First-principles data

Task: estimate the RPBE ΔSCF on r2SCAN+rVV10 geometries result for an F atom (bonded to Ta, and to 2 Mo of the surface) of intact adsorbed TaF5 on bare Mo(110) (coverage 0.89 per nm²) (remark: not checked against measurements; partly dissociated, with a bond stretched by over 18%).
Answer: ΔE_B(F 1s) + Φ(adsorbate-free surface), relative to the average over 5 F bonded to Ta in gaseous TaF5 -4.04 eV

Q: What does r2SCAN ΔSCF give for a Sc dopant on a Zr site adjacent to a F dopant on an O site in monoclinic ZrO2 (charge 0, on the O site with 3 Zr at 2.05 to 2.16 Å, atom: F with 2 Zr at 2.16 to 2.28 Å, 1 Sc at 2.18 Å and 4 O at 2.53 to 2.77 Å, part of the defect) (remark: such values missed their lab check, which had only other elements)?
A: The F 1s binding energy minus that of fluorine substituting for oxygen in charge state +1 is -0.47 eV, the F 1s initial-state CLS vs. F_O (q = +1) is -0.48 eV and the core-hole screening contribution to the F 1s binding-energy shift with respect to substitutional F_O with charge +1 is 0.01 eV.

Task: estimate the PBEsol ΔSCF on r2SCAN+rVV10 geometries result for an F atom (bonded to Ti, and to Ti of the surface; one of 4 alike) of intact adsorbed TiF4 on pristine TiN (100) facet (0.86 nm⁻² coverage) (remark: not checked against measurements).
Answer: ΔBE(F 1s) vs. F bonded to Ti in TiF4(g) (adsorbate-free surface work function Φ added) -4.71 eV

Task: estimate the HSE06 ΔSCF on r2SCAN+rVV10 geometries result for an F atom (in F4S, which has no bond to the surface; bonded to S; one of 2 alike) of reacted SF6 (split into F4S (with no bond to the surface) and 2 × F (on Si)) on Si0.5Ge0.5(100) with Si–OH and Ge–H on every dimer, alternating sides along the dimer row (0.82 nm⁻² coverage) (remark: not checked against measurements; one random arrangement of the alloy; other products may be lower; less sure, as electrons probably drifted into a level that the hole pulls down).
Answer: chemical shift ΔE_b of the fluorine 1s binding energy relative to fluorine bonded to sulfur in SF6 vapour -2.03 eV

Q: What does r2SCAN ΔSCF on r2SCAN+rVV10 geometries give for an F atom (bonded to Al of the surface; one of 3 alike) of reacted SF6 (split into F3S (with no bond to the surface) and 3 × F (on Al)) on bare Al(111) (coverage 0.91 per nm²) (remark: not checked against measurements; other products may be lower)?
A: The ΔBE(F 1s) vs. F bonded to S in SF6(g) (adsorbate-free surface work function Φ added) is -6.94 eV, the F 1s BE shift, initial-state part (adsorbate-free surface WF added, reference: F bonded to S in gas-phase SF6) is -3.66 eV and the F 1s BE shift due to final-state effects, referenced to F bound to S in SF6 vapor (WF of the adsorbate-free surface added to the BE) is -3.28 eV.

Q: What does HSE06 ΔSCF on r2SCAN+rVV10 geometries give for an F atom (bonded to Cl; accepting an H bond from O) of intact adsorbed ClF3 on hydroxylated wurtzite ZnO(0001) surface with 5.6 OH per nm² in bridge sites (0.92 nm⁻² coverage) (remark: not checked against measurements; the slab has an unscreened polarization field; partly dissociated, with a bond stretched by over 18%; at best metastable, as a reacted form is lower; a bond of the surface opens; less sure, as electrons probably drifted into a level that the hole pulls down)?
A: The E_B(F 1s) − E_B(F 1s of gaseous ClF3, site bonded to Cl at 1.61 Å) is -8.42 eV.

Task: estimate the PBEsol ΔSCF on r2SCAN+rVV10 geometries result for an F atom (bonded to Xe, and to Hf of the surface) of intact adsorbed XeF2 on F-terminated amorphous HfO2 (6.7 F nm⁻²) (0.84 nm⁻² coverage) (remark: not checked against measurements; one small patch, and a learned potential made the glass; the surface is metastable, as it has a lower form; at best metastable, as a reacted form is lower; less sure, as electrons probably drifted into a level that the hole pulls down).
Answer: chemical shift ΔE_b of the fluorine 1s binding energy relative to fluorine bonded to xenon in XeF2 vapour 0.23 eV

Q: What does r2SCAN ΔSCF give for a F dopant on an O site adjacent to a F dopant on an O site in alpha-quartz GeO2 (charge 0, atom: F with 1 Ge at 1.77 Å, part of the defect) (remark: such values missed their lab check, which had only other elements)?
A: The F 1s binding energy minus that of fluorine substituting for oxygen in charge state +1 is -2.13 eV, the F 1s initial-state CLS vs. F_O (q = +1) is -2.15 eV and the core-hole screening contribution to the F 1s binding-energy shift with respect to substitutional F_O with charge +1 is 0.02 eV.

Task: estimate the PBEsol ΔSCF on r2SCAN geometries result for a Zr dopant on a La site adjacent to a F dopant on an O site in A-La2O3 (charge +2, on the O site with 6 La at 2.73 Å, atom: F with 5 La at 2.65 to 2.89 Å, 6 O at 2.96 to 3.18 Å and 1 Zr at 3.19 Å, part of the defect) (remark: such values missed their lab check, which had only other elements).
Answer: F 1s binding energy minus that of fluorine substituting for oxygen in charge state +1 -0.11 eV

Task: estimate the r2SCAN ΔSCF on r2SCAN+rVV10 geometries result for an F atom (bonded to Ti, and to Ru of the surface; F-Ti 1.91 Å, F-surface Ru 2.13 Å) of intact adsorbed TiF4 on clean Ru(0001) surface (0.99 nm⁻² coverage) (remark: not checked against measurements).
Answer: ΔBE(F 1s) vs. F bonded to Ti in TiF4(g) (adsorbate-free surface work function Φ added) -3.67 eV, F 1s BE shift, initial-state part (adsorbate-free surface WF added, reference: F bonded to Ti in gas-phase TiF4) -0.64 eV and F 1s BE shift due to final-state effects, referenced to F bound to Ti in TiF4 vapor (WF of the adsorbate-free surface added to the BE) -3.03 eV

Q: What does r2SCAN ΔSCF on r2SCAN+rVV10 geometries give for an F atom (in C4F6; bonded to C; F-C 1.31 Å; one of 2 alike) of reacted hexafluorobutadiene (inserted into a surface Si-O bond) on dried amorphous SiO2, with strained, exposed Si and 1.4 free OH per nm² (coverage 0.69 per nm²) (remark: not checked against measurements; one small patch, and a learned potential made the glass; the surface is metastable, as it has a lower form; other products may be lower)?
A: The core-level F 1s binding-energy shift relative to F bonded to C in gaseous C4F6, F-C 1.31 Å is -0.59 eV, the initial-state part of the F 1s shift (relative to F bonded to C in gaseous C4F6, F-C 1.31 Å) is -0.08 eV and the final-state (screening) part of the F 1s shift (relative to F bonded to C in gaseous C4F6, F-C 1.31 Å) is -0.51 eV.

Q: What does r2SCAN ΔSCF on r2SCAN+rVV10 geometries give for an F atom (bonded to Si of the surface; one of 2 alike) of reacted ClF3 (split into ClF (with no bond to the surface) and 2 × F (on Si)) on 4H-SiC(0001) with a full monolayer of hydrogen atop the surface silicon atoms (1.02 nm⁻² coverage) (remark: not checked against measurements; other products may be lower)?
A: The core-level F 1s binding-energy shift relative to F bonded to Cl in gaseous ClF3, a mean over 3 such atoms is -2.34 eV, the ΔE_IS(F 1s) relative to F bonded to Cl in gaseous ClF3, averaged over 3 such F atoms is -1.36 eV and the final-state effect on the F 1s BE shift, referenced to F bonded to Cl in the gas-phase ClF3 molecule (average of 3 such atoms) is -0.98 eV.

Q: What does PBEsol ΔSCF on r2SCAN+rVV10 geometries give for an F atom (bonded to In of the surface) of reacted NF3 (split into N (on In and P), 2 × F (on P) and F (on In)) on pristine InP (110) facet (0.68 nm⁻² coverage) (remark: not checked against measurements; other products may be lower)?
A: The chemical shift ΔE_b of the fluorine 1s binding energy relative to fluorine bonded to nitrogen in NF3 vapour is -7.07 eV.

Task: estimate the RPBE ΔSCF on r2SCAN+rVV10 geometries result for an F atom (bonded to Si of the surface; one of 3 alike) of reacted ClF3 (split into Cl (on Si) and 3 × F (on Si)) on NiSi(010) (clean surface, Pnma indexing, b = shortest axis) (0.89 nm⁻² coverage) (remark: not checked against measurements; the thin slab distorts; the surface is metastable, as it has a lower form; other products may be lower).
Answer: ΔE_B(F 1s) + Φ(adsorbate-free surface), relative to the average over 3 F bonded to Cl in gaseous ClF3 -3.67 eV

Q: What does r2SCAN ΔSCF on r2SCAN+rVV10 geometries give for an F atom (bonded to C; F-C 1.30 Å; one of 2 alike) of intact adsorbed hexafluorobutadiene on pristine AlN (10-10) facet (1.08 nm⁻² coverage) (remark: not checked against measurements; at best metastable, as a reacted form is lower)?
A: The core-level F 1s binding-energy shift relative to F bonded to C in gaseous C4F6, F-C 1.31 Å is -1.22 eV, the initial-state part of the F 1s shift (relative to F bonded to C in gaseous C4F6, F-C 1.31 Å) is -0.20 eV and the final-state (screening) part of the F 1s shift (relative to F bonded to C in gaseous C4F6, F-C 1.31 Å) is -1.02 eV.

Task: estimate the HSE06 ΔSCF on r2SCAN+rVV10 geometries result for an F atom (in F5W; bonded to W; F-W 1.83 Å; one of 3 alike) of the adsorbed product of the step WF6 → WF5* + F* on pristine GaN (10-10) facet (1.01 nm⁻² coverage) (remark: not checked against measurements; the product may have lower forms; less sure, as electrons probably drifted into a level that the hole pulls down).
Answer: chemical shift ΔE_b of the fluorine 1s binding energy relative to fluorine bonded to tungsten in WF6 vapour -2.95 eV

Q: What does HSE06 ΔSCF on r2SCAN+rVV10 geometries give for an F atom (in F3Si; bonded to Si; one of 2 alike) of reacted SiF4 (split into F3Si (on N and Si) and F (on Si)) on bare β-Si3N4(0001) (coverage 0.67 per nm²) (remark: not checked against measurements; the surface is metastable, as it has a lower form; other products may be lower)?
A: The chemical shift ΔE_b of the fluorine 1s binding energy relative to fluorine bonded to silicon in SiF4 vapour is -1.41 eV.

Q: What does PBEsol ΔSCF on r2SCAN+rVV10 geometries give for an F atom (bonded to C, and to Ti of the surface; one of 2 alike) of intact adsorbed hexafluorobutadiene on bare TiO2 anatase (101) surface (0.86 nm⁻² coverage) (remark: not checked against measurements; at best metastable, as a reacted form is lower)?
A: The core-level F 1s binding-energy shift relative to F bonded to C in gaseous C4F6, F-C 1.35 Å is -0.51 eV.

Task: estimate the HSE06 ΔSCF on r2SCAN geometries result for a vacant O site adjacent to a F dopant on an O site in hafnon (HfSiO4) (charge -1, atom: F with 2 Hf at 2.06 to 2.21 Å, 1 O at 2.38 Å and 1 Si at 2.59 Å, part of the defect) (remark: such values missed their lab check, which had only other elements).
Answer: F 1s binding energy minus that of fluorine substituting for oxygen in charge state +1 -3.63 eV

Q: What does r2SCAN ΔSCF on r2SCAN+rVV10 geometries give for an F atom (bonded to In of the surface) of the adsorbed product of the step WF6 → WF5* + F* on bare InAs(110) (coverage 0.64 per nm²) (remark: not checked against measurements; the product may have lower forms)?
A: The chemical shift ΔE_b of the fluorine 1s binding energy relative to fluorine bonded to tungsten in WF6 vapour is -6.11 eV, the initial-state contribution to the fluorine 1s chemical shift from fluorine bonded to tungsten in WF6 vapour is -4.12 eV and the F 1s BE shift due to final-state effects, referenced to F bound to W in WF6 vapor is -1.99 eV.

Q: What does RPBE ΔSCF on r2SCAN+rVV10 geometries give for an F atom (bonded to C; F-C 1.35 Å; one of 2 alike) of intact adsorbed hexafluorobutadiene on clean Cu(111) surface (1.14 nm⁻² coverage) (remark: not checked against measurements)?
A: The ΔE_B(F 1s) + Φ(adsorbate-free surface), relative to gaseous C4F6 F bonded to C at 1.35 Å is -2.33 eV.

Task: estimate the HSE06 ΔSCF on r2SCAN geometries result for a Ge dopant on an Y site adjacent to a F dopant on an O site in cubic Y2O3 (space group Ia-3, cubic) (charge +2, on the Y site with 6 O at 2.25 to 2.33 Å, atom: F with 3 Y at 2.26 to 2.32 Å, 4 O at 2.77 to 2.91 Å and 1 Ge at 2.89 Å, part of the defect) (remark: such values missed their lab check, which had only other elements).
Answer: F 1s binding energy minus that of fluorine substituting for oxygen in charge state +1 -0.21 eV

Task: estimate the HSE06 ΔSCF on r2SCAN+rVV10 geometries result for an F atom (in CF; bonded to C) of reacted CF2 (split into CF (on Al and O) and F (on Al)) on bare amorphous Al2O3 (coverage 0.90 per nm²) (remark: not checked against measurements; one small patch, and a learned potential made the glass; other products may be lower).
Answer: chemical shift ΔE_b of the fluorine 1s binding energy relative to fluorine bonded to carbon in CF2 vapour -2.14 eV

Task: estimate the CCSD(T) with a fixed core hole on r2SCAN+rVV10 geometries result for an F atom (bonded to C; one of 3 alike) of gaseous 2,2,2-trifluoroethanol (CF3CH2OH) (free molecule).
Answer: chemical shift ΔE_b of the fluorine 1s binding energy relative to fluorine bonded to hydrogen in HF vapour 0.04 eV

Task: estimate the PBEsol ΔSCF on r2SCAN geometries result for Ga on Ge's site next to interstitial F in diamond-cubic Ge (space group Fd-3m) (at the measured lattice, charge 0, atom: F with 1 Ge at 1.86 Å and 1 Ga at 1.93 Å, part of the defect) (remark: such values missed their lab check, which had only other elements; one k-point can split like atoms by about 0.3 eV).
Answer: ΔE_B(F 1s) relative to F_i (q = -1) 3.04 eV

Q: What does PBEsol ΔSCF on r2SCAN+rVV10 geometries give for an F atom (bonded to Si, and to Ta of the surface; one of 3 alike) of intact adsorbed SiF4 on bare, distorted (100) surface of cubic TaN (0.65 nm⁻² coverage) (remark: not checked against measurements; the thin slab distorts; the surface is metastable, as it has a lower form; partly dissociated, with a bond stretched by over 18%; the slab is probably too thin, so it may be 0.4 eV off)?
A: The ΔBE(F 1s) vs. F bonded to Si in SiF4(g) (adsorbate-free surface work function Φ added) is -5.25 eV.

Q: What does r2SCAN ΔSCF on r2SCAN+rVV10 geometries give for an F atom (in F5Mo; bonded to Mo, and to In of the surface; F-Mo 1.95 Å, F-surface In 2.23 Å) of reacted MoF6 (split into F5MoO (with O from the slab, on In) and F (on In)) on fluorinated bixbyite In2O3(111) slab with 3.4 bridge-site F atoms per nm² of surface (0.56 nm⁻² coverage) (remark: not checked against measurements; other products may be lower)?
A: The chemical shift ΔE_b of the fluorine 1s binding energy relative to fluorine bonded to molybdenum in MoF6 vapour is -1.84 eV, the initial-state contribution to the fluorine 1s chemical shift from fluorine bonded to molybdenum in MoF6 vapour is -0.85 eV and the F 1s BE shift due to final-state effects, referenced to F bound to Mo in MoF6 vapor is -0.99 eV.

Q: What does PBEsol ΔSCF on r2SCAN geometries give for a F dopant on an O site adjacent to an Al dopant on a Sc site in cubic Sc2O3 (charge +1, on the Sc site with 6 O at 2.12 Å, atom: F with 3 Sc at 2.16 to 2.27 Å, 1 Al at 2.29 Å and 5 O at 2.60 to 2.75 Å, part of the defect) (remark: such values missed their lab check, which had only other elements)?
A: The F 1s binding energy minus that of fluorine substituting for oxygen in charge state +1 is -0.27 eV.